When the reaction [C12H28NSi]* + HfCp(NMe2)3 → NMe2* + [C12H28NSi]Hf(C5H5)(NMe2)2* (HfCp(NMe2)3 = (cyclopentadienyl)tris(dimethylamido)hafnium) at a full inhibitor layer of (dimethylamino)dimethyl(octyl)silane (bound by SiMe2(nOct)(NMe2) → SiC12H28N* + ½ H2; 1.3 per nm²) on pristine Cu(111) (simulation cell cross-section 1.48 nm²) is calculated with r2SCAN+rVV10, the Bader charge of the reacting Cu atom at the transition state is 0.17 e and the Bader charge of the reacting Hf atom at the transition state is 2.36 e.